Computed values

C_i near the a-Al2O3/a-InGa3Zn2O8 interface (0.8 Å into the amorphous InGa3Zn2O8 from interface 2, bonded to 1 Ga + 2 O at charge +2, bonded to 1 Ga + 1 In + 1 O at charge 0) was studied in DFT-r2SCAN (remark: one site in one model; one charge is only metastable; includes a wider rearrangement of the stack; the same calculation in HSE06 missed its lab check), where its E_t − E_v (+2/+1), a-InGa3Zn2O8 equals 3.07 eV. O_i near the a-HfO2/a-InGa3Zn2O8 interface (0.7 Å inside a-HfO2 from interface 1, coordinated by 1 O (q = +2) or by 2 Hf and 2 Zn (q = -2)) was studied in DFT-HSE06 (remark: one site in one model; a metastable level; includes a wider rearrangement of the stack; this method missed its lab check), where its E_t − E_v (-1/-2), a-InGa3Zn2O8 equals 1.54 eV, its trap level (-1/-2) below E_C of a-InGa3Zn2O8 equals 1.32 eV, its E_t − E_v (-1/-2), a-HfO2 equals 0.99 eV and its trap level (-1/-2) below E_C of a-HfO2 equals 4.57 eV.